Calculated properties

1. ZrMo₂CN₂ (I4mm, no. 107): PBEsol ρ0 × λ (∥ c) 29.20 10⁻¹⁶ Ω m²